8H-zinc sulphide (P63mc, No. 186) / HSE / calculated band gap: 3.32 eV [measured: band gap = 3.83 eV (8H)]